Relaxed structures from a DFT study of Nb at the (11-21)[1-100] symmetric tilt grain boundary in hcp Ru

They can include metastable forms and reference structures, such as a clean host or a free molecule. Learned potentials proposed many of the starting structures, and made any amorphous part.

A periodic cell (NbRu159), relaxed in r2SCAN with the first 28 atoms held:
160
Lattice="9.3673 0 0 -4.6836 8.9433 0 0 0 25.8807" pbc="T T T"
Ru 2.342 2.517 0
Ru 7.025 2.517 0
Ru 0 6.989 0
Ru 4.684 6.989 0
Ru 1.033 0.376 0.723
Ru 5.717 0.376 0.723
Ru -1.309 4.848 0.723
Ru 3.375 4.848 0.723
Ru 0.158 2.822 1.337
Ru 4.842 2.822 1.337
Ru -2.184 7.294 1.337
Ru 2.5 7.294 1.337
Ru 3.35 0.806 1.944
Ru 8.034 0.806 1.944
Ru 1.008 5.278 1.944
Ru 5.692 5.278 1.944
Ru 1.333 0.806 23.937
Ru 6.017 0.806 23.937
Ru -1.008 5.278 23.937
Ru 3.675 5.278 23.937
Ru -0.158 2.822 24.543
Ru 4.526 2.822 24.543
Ru -2.5 7.294 24.543
Ru 2.184 7.294 24.543
Ru 3.65 0.376 25.157
Ru 8.334 0.376 25.157
Ru 1.309 4.848 25.157
Ru 5.992 4.848 25.157
Ru 2.497 3.227 2.604
Ru 7.18 3.226 2.6
Ru 0.155 7.698 2.605
Ru 4.838 7.698 2.606
Ru 0.973 1.2 3.244
Ru 5.655 1.2 3.246
Ru -1.37 5.671 3.244
Ru 3.314 5.671 3.247
Ru 0.189 3.654 3.885
Ru 4.873 3.655 3.887
Ru -2.153 8.127 3.88
Ru 2.53 8.123 3.879
Ru 3.31 1.621 4.532
Ru 7.99 1.62 4.528
Ru 0.968 6.093 4.538
Ru 5.652 6.097 4.536
Ru 2.527 4.064 5.184
Ru 7.21 4.068 5.184
Ru 0.185 8.533 5.189
Ru 4.868 8.539 5.185
Ru 0.974 2.035 5.833
Ru 5.653 2.034 5.833
Ru -1.365 6.513 5.824
Ru 3.312 6.503 5.827
Ru 0.181 4.47 6.474
Ru 4.868 4.475 6.464
Ru -2.16 8.94 6.467
Ru 2.526 8.942 6.466
Ru 3.313 2.429 7.1
Ru 8.006 2.43 7.084
Ru 0.972 6.911 7.094
Ru 5.646 6.919 7.105
Ru 4.872 0.398 7.748
Ru -2.161 4.894 7.736
Ru 2.532 4.876 7.75
Ru 0.186 0.407 7.754
Ru 0.986 2.839 8.381
Ru 5.629 2.845 8.393
Ru -1.376 7.305 8.409
Ru 3.318 7.308 8.4
Ru 7.208 0.788 9.043
Ru 0.208 5.306 9.045
Ru 2.535 0.815 9.057
Ru 4.884 5.286 9.056
Nb -1.373 3.26 9.721
Ru 3.328 3.273 9.704
Ru -3.717 7.736 9.679
Ru 0.972 7.745 9.694
Ru 0.184 1.22 10.336
Ru 4.853 1.244 10.329
Ru 2.5 5.718 10.341
Ru -2.193 5.744 10.359
Ru 1.039 3.665 11.021
Ru 5.66 3.655 11.003
Ru -1.326 8.149 11.001
Ru 3.345 8.154 10.993
Ru 2.506 1.644 11.625
Ru 0.17 6.126 11.579
Ru 4.843 6.128 11.595
Ru 7.168 1.627 11.658
Ru 3.384 4.106 12.249
Ru 1.021 8.544 12.221
Ru -3.638 8.565 12.233
Ru -1.239 4.131 12.302
Ru 0.015 1.947 12.932
Ru 4.703 1.95 12.935
Ru -2.375 6.434 12.972
Ru 2.322 6.429 12.963
Ru 1.276 4.095 13.652
Ru 5.986 4.087 13.659
Ru -1.047 8.571 13.665
Ru 3.643 8.571 13.666
Ru 2.173 1.653 14.294
Ru 6.857 1.651 14.31
Ru -0.168 6.116 14.277
Ru 4.524 6.11 14.272
Ru -1.015 3.661 14.913
Ru 3.682 3.66 14.903
Ru -3.357 8.129 14.89
Ru 1.331 8.128 14.893
Ru 2.176 5.71 15.55
Ru -0.156 1.239 15.557
Ru 4.526 1.237 15.555
Ru -2.506 5.714 15.559
Ru 1.366 3.268 16.2
Ru 6.04 3.269 16.199
Ru -0.977 7.74 16.194
Ru 3.706 7.74 16.189
Ru 2.148 0.813 16.834
Ru 6.832 0.814 16.837
Ru -0.192 5.287 16.833
Ru 4.488 5.289 16.835
Ru -0.97 2.847 17.489
Ru 3.711 2.847 17.486
Ru -3.313 7.316 17.486
Ru 1.371 7.317 17.483
Ru -0.189 0.403 18.133
Ru 4.495 0.403 18.133
Ru -2.531 4.875 18.137
Ru 2.153 4.876 18.136
Ru 1.368 2.435 18.778
Ru 6.053 2.435 18.781
Ru -0.973 6.908 18.779
Ru 3.71 6.908 18.779
Ru -0.185 4.468 19.415
Ru 4.499 4.469 19.414
Ru -2.527 8.94 19.416
Ru 2.157 8.939 19.417
Ru -0.974 2.032 20.052
Ru 3.71 2.033 20.051
Ru -3.316 6.504 20.052
Ru 1.368 6.504 20.051
Ru 2.154 4.063 20.695
Ru 6.838 4.063 20.696
Ru -0.188 8.535 20.695
Ru 4.496 8.535 20.696
Ru 1.373 1.622 21.345
Ru 6.056 1.622 21.345
Ru -0.969 6.094 21.345
Ru 3.715 6.093 21.344
Ru -0.19 3.651 21.997
Ru 4.493 3.652 21.996
Ru -2.532 8.124 21.997
Ru 2.151 8.124 21.996
Ru 3.71 1.2 22.635
Ru 8.394 1.2 22.635
Ru 1.368 5.671 22.635
Ru 6.052 5.671 22.635
Ru 2.184 3.226 23.276
Ru 6.868 3.226 23.275
Ru -0.158 7.698 23.275
Ru 4.526 7.697 23.275

A slab (NbRu159, net moment 3.1 μB), relaxed in r2SCAN with the first 28 atoms held:
160
Lattice="9.3673 0 0 -4.6836 8.9433 0 0 0 37.85" pbc="T T F"
Ru 1.324 0.808 16.659
Ru 6.008 0.808 16.659
Ru -1.018 5.279 16.659
Ru 3.666 5.279 16.659
Ru -0.171 2.824 17.26
Ru 4.512 2.824 17.26
Ru -2.513 7.295 17.26
Ru 2.17 7.295 17.26
Ru 3.639 0.375 17.881
Ru 8.323 0.375 17.881
Ru 1.298 4.847 17.881
Ru 5.981 4.847 17.881
Ru 2.342 2.521 18.608
Ru 7.025 2.521 18.608
Ru 0 6.993 18.608
Ru 4.683 6.993 18.608
Ru 1.017 0.392 19.326
Ru 5.701 0.392 19.326
Ru -1.324 4.863 19.326
Ru 3.359 4.863 19.326
Ru 0.151 2.844 19.934
Ru 4.834 2.844 19.934
Ru -2.191 7.316 19.934
Ru 2.492 7.316 19.934
Ru 3.34 0.829 20.549
Ru 8.024 0.829 20.549
Ru 0.998 5.301 20.549
Ru 5.682 5.301 20.549
Ru 1.373 4.048 6.498
Ru 6.056 4.047 6.498
Ru -0.969 8.518 6.498
Ru 3.716 8.52 6.498
Ru 2.156 1.637 7.053
Ru 6.84 1.636 7.053
Ru -0.186 6.108 7.054
Ru 4.497 6.11 7.054
Ru -0.954 3.683 7.613
Ru 3.73 3.683 7.612
Ru -3.296 8.154 7.612
Ru 1.388 8.154 7.613
Ru -0.179 1.22 8.224
Ru 4.504 1.22 8.223
Ru -2.521 5.691 8.223
Ru 2.163 5.691 8.224
Ru 1.352 3.259 8.922
Ru 6.036 3.259 8.922
Ru -0.989 7.731 8.922
Ru 3.694 7.731 8.922
Ru 2.14 0.817 9.546
Ru 6.824 0.817 9.546
Ru -0.202 5.289 9.546
Ru 4.482 5.289 9.546
Ru -0.976 2.84 10.2
Ru 3.708 2.84 10.2
Ru -3.318 7.312 10.2
Ru 1.366 7.312 10.2
Ru -0.197 0.406 10.841
Ru 4.486 0.407 10.841
Ru -2.539 4.878 10.841
Ru 2.144 4.878 10.841
Ru 1.363 2.434 11.5
Ru 6.047 2.434 11.5
Ru -0.978 6.905 11.5
Ru 3.705 6.905 11.5
Ru -0.194 4.467 12.13
Ru 4.49 4.467 12.13
Ru -2.536 8.939 12.13
Ru 2.148 8.939 12.13
Ru -0.981 2.031 12.766
Ru 3.703 2.031 12.766
Ru -3.323 6.503 12.767
Ru 1.361 6.503 12.767
Ru 2.146 4.063 13.412
Ru 6.83 4.063 13.412
Ru -0.196 8.534 13.412
Ru 4.487 8.534 13.412
Ru 1.364 1.619 14.065
Ru 6.048 1.619 14.065
Ru -0.978 6.091 14.065
Ru 3.706 6.091 14.066
Ru -0.199 3.651 14.716
Ru 4.484 3.651 14.716
Ru -2.541 8.122 14.716
Ru 2.143 8.122 14.716
Ru 3.701 1.198 15.355
Ru 8.384 1.198 15.355
Ru 1.359 5.67 15.355
Ru 6.043 5.67 15.355
Ru 2.177 3.227 15.995
Ru 6.861 3.226 15.995
Ru -0.165 7.698 15.995
Ru 4.519 7.698 15.995
Ru 2.489 3.247 21.212
Ru 7.174 3.248 21.212
Ru 0.148 7.72 21.212
Ru 4.831 7.718 21.21
Ru 5.646 1.221 21.85
Ru 3.304 5.693 21.85
Ru 0.96 1.222 21.851
Ru -1.381 5.694 21.851
Ru 0.177 3.672 22.488
Ru 4.861 3.671 22.486
Ru -2.165 8.144 22.487
Ru 2.52 8.144 22.488
Ru 3.298 1.641 23.142
Ru 7.982 1.642 23.143
Ru 0.958 6.111 23.141
Ru 5.639 6.112 23.141
Ru 2.518 4.082 23.791
Ru 7.2 4.08 23.789
Ru 0.175 8.552 23.786
Ru 4.86 8.556 23.796
Ru 0.961 2.055 24.433
Ru 5.639 2.053 24.433
Ru -1.385 6.524 24.434
Ru 3.299 6.523 24.437
Ru 2.514 0.021 25.076
Ru 7.194 0.019 25.074
Ru 0.171 4.491 25.074
Ru 4.855 4.493 25.076
Ru 3.299 2.456 25.721
Ru 7.983 2.455 25.716
Ru 0.957 6.929 25.712
Ru 5.645 6.923 25.716
Ru 0.176 0.417 26.339
Ru 4.864 0.422 26.348
Ru -2.163 4.891 26.355
Ru 2.517 4.898 26.354
Ru 0.954 2.871 27.009
Ru 5.638 2.869 27.006
Ru -1.384 7.33 27.011
Ru 3.296 7.343 27.009
Ru 4.856 5.301 27.649
Ru 2.521 0.832 27.661
Ru 7.198 0.83 27.651
Ru 0.177 5.313 27.651
Ru -1.383 3.274 28.312
Ru 3.292 3.284 28.31
Ru 0.953 7.744 28.306
Ru -3.734 7.752 28.293
Ru 4.83 1.238 28.911
Ru 0.16 1.251 28.91
Ru -2.178 5.728 28.918
Ru 2.507 5.728 28.929
Ru 5.649 3.69 29.618
Ru -1.358 8.141 29.627
Ru 3.328 8.156 29.64
Ru 0.969 3.648 29.651
Ru 2.594 1.679 30.243
Ru 7.21 1.671 30.229
Ru 0.207 6.128 30.243
Ru 4.887 6.131 30.242
Ru -1.377 4.12 30.781
Ru 3.308 4.108 30.798
Ru -3.693 8.541 30.785
Ru 0.965 8.563 30.798
Nb 0.06 1.917 31.414
Ru 4.881 2.042 31.36
Ru -2.155 6.513 31.368
Ru 2.528 6.519 31.364

A slab (NbRu160, net moment 3.1 μB), relaxed in r2SCAN with the first 28 atoms held:
161
Lattice="9.3673 0 0 -4.6836 8.9433 0 0 0 37.85" pbc="T T F"
Ru 1.324 0.808 16.659
Ru 6.008 0.808 16.659
Ru -1.018 5.279 16.659
Ru 3.666 5.279 16.659
Ru -0.171 2.824 17.26
Ru 4.512 2.824 17.26
Ru -2.513 7.295 17.26
Ru 2.17 7.295 17.26
Ru 3.639 0.375 17.881
Ru 8.323 0.375 17.881
Ru 1.298 4.847 17.881
Ru 5.981 4.847 17.881
Ru 2.342 2.521 18.608
Ru 7.025 2.521 18.608
Ru 0 6.993 18.608
Ru 4.683 6.993 18.608
Ru 1.017 0.392 19.326
Ru 5.701 0.392 19.326
Ru -1.324 4.863 19.326
Ru 3.359 4.863 19.326
Ru 0.151 2.844 19.934
Ru 4.834 2.844 19.934
Ru -2.191 7.316 19.934
Ru 2.492 7.316 19.934
Ru 3.34 0.829 20.549
Ru 8.024 0.829 20.549
Ru 0.998 5.301 20.549
Ru 5.682 5.301 20.549
Ru 1.373 4.047 6.498
Ru 6.057 4.047 6.498
Ru -0.969 8.519 6.498
Ru 3.715 8.519 6.498
Ru 2.156 1.637 7.053
Ru 6.84 1.637 7.053
Ru -0.186 6.109 7.054
Ru 4.498 6.109 7.053
Ru -0.954 3.683 7.613
Ru 3.73 3.683 7.613
Ru -3.296 8.154 7.613
Ru 1.388 8.154 7.613
Ru -0.179 1.22 8.223
Ru 4.504 1.22 8.223
Ru -2.521 5.691 8.223
Ru 2.163 5.691 8.223
Ru 1.352 3.259 8.922
Ru 6.036 3.259 8.922
Ru -0.99 7.731 8.922
Ru 3.694 7.731 8.922
Ru 2.14 0.817 9.546
Ru 6.824 0.817 9.546
Ru -0.201 5.289 9.546
Ru 4.482 5.289 9.546
Ru -0.976 2.84 10.2
Ru 3.708 2.84 10.2
Ru -3.318 7.312 10.2
Ru 1.366 7.312 10.2
Ru -0.197 0.406 10.841
Ru 4.486 0.406 10.841
Ru -2.539 4.878 10.841
Ru 2.144 4.878 10.841
Ru 1.363 2.434 11.5
Ru 6.047 2.434 11.5
Ru -0.978 6.905 11.5
Ru 3.705 6.905 11.5
Ru -0.194 4.467 12.13
Ru 4.49 4.467 12.13
Ru -2.536 8.939 12.13
Ru 2.148 8.939 12.13
Ru -0.981 2.031 12.766
Ru 3.703 2.031 12.766
Ru -3.322 6.503 12.766
Ru 1.361 6.503 12.767
Ru 2.146 4.063 13.412
Ru 6.83 4.063 13.412
Ru -0.196 8.534 13.412
Ru 4.488 8.534 13.412
Ru 1.364 1.619 14.065
Ru 6.048 1.619 14.066
Ru -0.978 6.091 14.066
Ru 3.706 6.091 14.066
Ru -0.199 3.651 14.716
Ru 4.484 3.651 14.716
Ru -2.541 8.122 14.716
Ru 2.143 8.122 14.716
Ru 3.701 1.198 15.355
Ru 8.385 1.198 15.354
Ru 1.359 5.67 15.354
Ru 6.043 5.67 15.354
Ru 2.178 3.226 15.995
Ru 6.861 3.227 15.995
Ru -0.164 7.699 15.995
Ru 4.519 7.698 15.996
Ru 2.49 3.249 21.212
Ru 7.174 3.247 21.212
Ru 0.147 7.719 21.211
Ru 4.832 7.72 21.212
Ru 0.963 1.221 21.85
Ru 5.644 1.222 21.852
Ru -1.381 5.694 21.851
Ru 3.303 5.693 21.851
Ru 0.177 3.671 22.487
Ru 4.861 3.672 22.489
Ru -2.163 8.145 22.487
Ru 2.519 8.145 22.487
Ru 3.299 1.643 23.143
Ru 7.983 1.641 23.144
Ru 0.956 6.113 23.142
Ru 5.642 6.11 23.139
Ru 2.518 4.08 23.791
Ru 7.201 4.08 23.79
Ru 0.176 8.557 23.794
Ru 4.858 8.552 23.788
Ru 0.956 2.053 24.434
Ru 5.644 2.054 24.434
Ru -1.384 6.52 24.433
Ru 3.299 6.525 24.431
Ru 2.511 0.021 25.07
Ru 7.2 0.02 25.076
Ru 0.173 4.49 25.077
Ru 4.856 4.493 25.075
Ru 3.3 2.455 25.718
Ru 7.983 2.456 25.724
Ru 0.958 6.926 25.717
Ru 5.642 6.929 25.711
Ru 4.861 0.423 26.345
Ru 0.179 0.421 26.351
Ru -2.166 4.895 26.356
Ru 2.519 4.894 26.352
Ru 0.955 2.868 27.011
Ru 5.641 2.871 27.016
Ru -1.386 7.337 26.988
Ru 3.298 7.337 27.015
Ru 2.517 0.835 27.65
Ru 7.202 0.828 27.664
Ru 0.173 5.302 27.659
Ru 4.856 5.314 27.652
Ru -1.385 3.276 28.314
Ru 3.3 3.28 28.304
Ru -3.73 7.737 28.293
Ru 0.951 7.751 28.297
Ru 0.166 1.226 28.93
Ru 4.852 1.252 28.93
Ru -2.179 5.725 28.91
Ru 2.501 5.724 28.913
Ru 0.971 3.67 29.621
Ru 5.661 3.679 29.63
Ru 3.315 8.135 29.618
Ru -1.364 8.16 29.608
Ru 2.508 1.654 30.238
Ru 7.281 1.665 30.247
Ru 0.199 6.113 30.25
Ru 4.884 6.136 30.255
Ru -1.383 4.128 30.807
Ru 3.293 4.128 30.79
Ru -3.709 8.55 30.812
Ru 0.909 8.587 30.824
Ru 0.173 2.022 31.384
Ru -2.151 6.519 31.375
Ru 2.499 6.522 31.353
Nb 4.821 2.037 31.473
Ru -1.373 8.932 32.04

A slab (NbRu160, net moment 1.8 μB), relaxed in r2SCAN with the first 28 atoms held:
161
Lattice="9.3673 0 0 -4.6836 8.9433 0 0 0 37.85" pbc="T T F"
Ru 1.324 0.808 16.659
Ru 6.008 0.808 16.659
Ru -1.018 5.279 16.659
Ru 3.666 5.279 16.659
Ru -0.171 2.824 17.26
Ru 4.512 2.824 17.26
Ru -2.513 7.295 17.26
Ru 2.17 7.295 17.26
Ru 3.639 0.375 17.881
Ru 8.323 0.375 17.881
Ru 1.298 4.847 17.881
Ru 5.981 4.847 17.881
Ru 2.342 2.521 18.608
Ru 7.025 2.521 18.608
Ru 0 6.993 18.608
Ru 4.683 6.993 18.608
Ru 1.017 0.392 19.326
Ru 5.701 0.392 19.326
Ru -1.324 4.863 19.326
Ru 3.359 4.863 19.326
Ru 0.151 2.844 19.934
Ru 4.834 2.844 19.934
Ru -2.191 7.316 19.934
Ru 2.492 7.316 19.934
Ru 3.34 0.829 20.549
Ru 8.024 0.829 20.549
Ru 0.998 5.301 20.549
Ru 5.682 5.301 20.549
Nb -0.101 1.915 5.79
Ru 6.022 4.041 6.479
Ru 1.359 4.053 6.451
Ru -0.969 8.54 6.502
Ru 3.696 8.514 6.463
Ru 2.112 1.627 7.017
Ru 6.804 1.643 7.008
Ru -0.184 6.102 7.05
Ru 4.494 6.118 7.036
Ru -0.98 3.641 7.581
Ru 3.715 3.674 7.604
Ru -3.321 8.129 7.595
Ru 1.369 8.159 7.596
Ru -2.519 5.695 8.217
Ru 2.172 5.722 8.242
Ru -0.18 1.21 8.268
Ru 4.516 1.21 8.269
Ru 1.361 3.261 8.893
Ru 6.047 3.257 8.905
Ru -0.989 7.728 8.921
Ru 3.694 7.721 8.944
Ru 2.143 0.811 9.548
Ru 6.823 0.811 9.545
Ru 4.489 5.28 9.543
Ru -0.197 5.304 9.553
Ru -0.976 2.837 10.203
Ru 3.702 2.837 10.199
Ru -3.32 7.314 10.191
Ru 1.361 7.311 10.195
Ru 4.484 0.405 10.847
Ru -2.535 4.882 10.831
Ru 2.143 4.877 10.831
Ru -0.194 0.396 10.875
Ru 1.363 2.438 11.494
Ru 6.048 2.437 11.493
Ru -0.979 6.907 11.503
Ru 3.704 6.898 11.494
Ru -0.193 4.466 12.129
Ru 4.489 4.468 12.126
Ru -2.534 8.94 12.129
Ru 2.149 8.94 12.129
Ru -0.984 2.034 12.772
Ru 3.706 2.03 12.769
Ru -3.322 6.498 12.765
Ru 1.362 6.503 12.766
Ru 2.147 4.061 13.41
Ru 6.829 4.062 13.411
Ru -0.196 8.535 13.419
Ru 4.487 8.533 13.411
Ru 1.363 1.622 14.066
Ru 6.047 1.62 14.064
Ru -0.978 6.089 14.064
Ru 3.705 6.09 14.066
Ru 4.485 3.65 14.715
Ru -0.199 3.651 14.715
Ru -2.541 8.122 14.715
Ru 2.144 8.121 14.717
Ru 3.7 1.198 15.355
Ru 8.386 1.198 15.355
Ru 1.359 5.671 15.352
Ru 6.042 5.671 15.353
Ru 2.177 3.227 15.994
Ru 6.862 3.227 15.995
Ru -0.164 7.698 15.995
Ru 4.519 7.698 15.996
Ru 2.49 3.248 21.213
Ru 7.174 3.248 21.212
Ru 0.148 7.72 21.212
Ru 4.832 7.719 21.212
Ru 0.962 1.221 21.85
Ru 5.645 1.222 21.85
Ru -1.38 5.693 21.85
Ru 3.304 5.693 21.85
Ru 0.177 3.672 22.486
Ru 4.861 3.672 22.487
Ru -2.165 8.143 22.487
Ru 2.519 8.144 22.487
Ru 3.298 1.64 23.141
Ru 7.982 1.64 23.141
Ru 0.957 6.112 23.141
Ru 5.64 6.111 23.141
Ru 2.517 4.081 23.789
Ru 7.201 4.081 23.789
Ru 0.176 8.552 23.789
Ru 4.859 8.552 23.789
Ru 0.957 2.053 24.435
Ru 5.641 2.053 24.435
Ru -1.385 6.524 24.435
Ru 3.299 6.524 24.435
Ru 2.515 0.02 25.076
Ru 7.198 0.02 25.076
Ru 0.173 4.492 25.076
Ru 4.857 4.492 25.076
Ru 3.3 2.456 25.716
Ru 7.984 2.456 25.716
Ru 0.958 6.927 25.716
Ru 5.642 6.927 25.716
Ru 0.176 0.423 26.351
Ru 4.86 0.423 26.351
Ru -2.165 4.894 26.351
Ru 2.518 4.894 26.351
Ru 0.955 2.869 27.009
Ru 5.639 2.869 27.009
Ru -1.387 7.341 27.009
Ru 3.297 7.341 27.009
Ru 2.52 0.831 27.649
Ru 7.203 0.831 27.649
Ru 0.178 5.303 27.649
Ru 4.862 5.302 27.65
Ru -1.389 3.279 28.304
Ru 3.295 3.279 28.304
Ru -3.731 7.751 28.304
Ru 0.953 7.751 28.304
Ru 0.164 1.25 28.926
Ru 4.847 1.25 28.927
Ru -2.178 5.721 28.927
Ru 2.505 5.721 28.927
Ru 0.974 3.681 29.625
Ru 5.658 3.681 29.625
Ru -1.368 8.153 29.625
Ru 3.316 8.153 29.625
Ru 2.541 1.672 30.236
Ru 7.225 1.672 30.236
Ru 0.2 6.144 30.235
Ru 4.883 6.144 30.236
Ru -1.375 4.098 30.796
Ru 3.309 4.098 30.796
Ru -3.717 8.571 30.795
Ru 0.967 8.57 30.795
Ru 0.185 2.038 31.351
Ru 4.869 2.038 31.352
Ru -2.157 6.509 31.352
Ru 2.527 6.51 31.352

A slab (NbRu159, net moment 2.8 μB), relaxed in r2SCAN with the first 28 atoms held:
160
Lattice="9.3673 0 0 -4.6836 8.9433 0 0 0 37.85" pbc="T T F"
Ru 1.324 0.808 16.659
Ru 6.008 0.808 16.659
Ru -1.018 5.279 16.659
Ru 3.666 5.279 16.659
Ru -0.171 2.824 17.26
Ru 4.512 2.824 17.26
Ru -2.513 7.295 17.26
Ru 2.17 7.295 17.26
Ru 3.639 0.375 17.881
Ru 8.323 0.375 17.881
Ru 1.298 4.847 17.881
Ru 5.981 4.847 17.881
Ru 2.342 2.521 18.608
Ru 7.025 2.521 18.608
Ru 0 6.993 18.608
Ru 4.683 6.993 18.608
Ru 1.017 0.392 19.326
Ru 5.701 0.392 19.326
Ru -1.324 4.863 19.326
Ru 3.359 4.863 19.326
Ru 0.151 2.844 19.934
Ru 4.834 2.844 19.934
Ru -2.191 7.316 19.934
Ru 2.492 7.316 19.934
Ru 3.34 0.829 20.549
Ru 8.024 0.829 20.549
Ru 0.998 5.301 20.549
Ru 5.682 5.301 20.549
Ru 1.373 4.047 6.498
Ru 6.057 4.047 6.498
Ru -0.969 8.519 6.498
Ru 3.715 8.519 6.498
Ru 2.156 1.637 7.053
Ru 6.84 1.637 7.053
Ru -0.186 6.109 7.054
Ru 4.498 6.109 7.053
Ru -0.954 3.683 7.613
Ru 3.73 3.682 7.613
Ru -3.296 8.154 7.612
Ru 1.388 8.154 7.612
Ru -0.179 1.22 8.224
Ru 4.504 1.22 8.223
Ru -2.521 5.691 8.223
Ru 2.163 5.691 8.224
Ru 1.352 3.259 8.922
Ru 6.036 3.259 8.922
Ru -0.989 7.731 8.922
Ru 3.694 7.731 8.922
Ru 2.14 0.817 9.546
Ru 6.824 0.817 9.546
Ru -0.202 5.289 9.546
Ru 4.482 5.289 9.546
Ru -0.976 2.84 10.2
Ru 3.708 2.84 10.2
Ru -3.318 7.312 10.2
Ru 1.366 7.312 10.2
Ru -0.197 0.406 10.841
Ru 4.486 0.406 10.841
Ru -2.539 4.878 10.841
Ru 2.144 4.878 10.841
Ru 1.363 2.434 11.5
Ru 6.047 2.434 11.5
Ru -0.978 6.905 11.5
Ru 3.705 6.905 11.5
Ru -0.194 4.467 12.13
Ru 4.49 4.467 12.13
Ru -2.536 8.939 12.13
Ru 2.148 8.939 12.13
Ru -0.981 2.031 12.766
Ru 3.703 2.031 12.766
Ru -3.323 6.503 12.766
Ru 1.361 6.503 12.766
Ru 2.146 4.063 13.412
Ru 6.83 4.063 13.412
Ru -0.196 8.534 13.412
Ru 4.488 8.534 13.412
Ru 1.364 1.619 14.065
Ru 6.048 1.619 14.065
Ru -0.978 6.091 14.065
Ru 3.706 6.091 14.066
Ru -0.199 3.651 14.716
Ru 4.484 3.65 14.716
Ru -2.541 8.122 14.716
Ru 2.143 8.122 14.716
Ru 3.701 1.198 15.355
Ru 8.385 1.198 15.355
Ru 1.359 5.67 15.355
Ru 6.043 5.67 15.354
Ru 2.178 3.226 15.995
Ru 6.861 3.226 15.995
Ru -0.164 7.698 15.995
Ru 4.519 7.698 15.995
Ru 2.49 3.247 21.213
Ru 7.174 3.247 21.212
Ru 0.148 7.72 21.212
Ru 4.831 7.72 21.212
Ru -1.381 5.694 21.85
Ru 0.962 1.222 21.852
Ru 5.646 1.222 21.851
Ru 3.303 5.692 21.85
Ru 0.177 3.671 22.488
Ru 4.861 3.672 22.488
Ru -2.163 8.145 22.491
Ru 2.519 8.143 22.486
Ru 3.3 1.641 23.14
Ru 7.982 1.64 23.141
Ru 0.957 6.11 23.143
Ru 5.64 6.111 23.143
Ru 2.517 4.079 23.79
Ru 7.2 4.081 23.788
Ru 0.175 8.553 23.789
Ru 4.858 8.553 23.788
Ru 0.957 2.053 24.438
Ru 5.64 2.053 24.436
Ru -1.383 6.52 24.433
Ru 3.299 6.526 24.43
Ru 2.518 0.018 25.069
Ru 7.197 0.02 25.072
Ru 0.173 4.491 25.08
Ru 4.854 4.493 25.075
Ru 3.302 2.455 25.722
Ru 7.985 2.458 25.713
Ru 0.957 6.925 25.722
Ru 5.642 6.929 25.713
Ru 0.174 0.424 26.356
Ru 4.864 0.427 26.358
Ru -2.164 4.892 26.351
Ru 2.514 4.899 26.351
Ru 0.958 2.865 27.024
Ru 5.64 2.875 27.006
Ru -1.386 7.337 27.004
Ru 3.293 7.335 27.007
Ru 2.505 0.83 27.639
Ru 7.207 0.823 27.651
Ru 0.179 5.302 27.656
Ru 4.859 5.32 27.651
Ru -1.38 3.278 28.301
Ru 3.29 3.271 28.314
Ru -3.727 7.751 28.301
Ru 0.949 7.75 28.313
Ru 0.17 1.237 28.916
Ru 4.875 1.259 28.926
Ru -2.187 5.705 28.918
Ru 2.497 5.701 28.935
Ru 5.662 3.682 29.608
Ru -1.376 8.14 29.605
Ru 3.299 8.146 29.605
Ru 0.958 3.672 29.659
Ru 7.231 1.662 30.225
Ru 4.887 6.148 30.218
Ru 0.2 6.146 30.254
Nb 2.613 1.64 30.378
Ru -1.386 4.123 30.792
Ru 3.374 4.116 30.824
Ru -3.773 8.546 30.825
Ru 0.938 8.591 30.803
Ru 0.098 1.947 31.392
Ru 4.936 2.099 31.414
Ru -2.157 6.544 31.352
Ru 2.516 6.526 31.351
